Calculated properties

## elementary step NH3* → NH2* + H* on C6H6-covered Mo(110) with 1.7 preadsorbed C6H6 per nm², periodic surface cell of 1.75 square nanometres
optB88-vdW//rev-vdW-DF2 results
remark: the same calculation in rev-vdW-DF2 missed its lab check on clean surfaces' barriers
E_a from the adsorbed reactant: 0.70 eV
E_TS − E(separately adsorbed products): 1.72 eV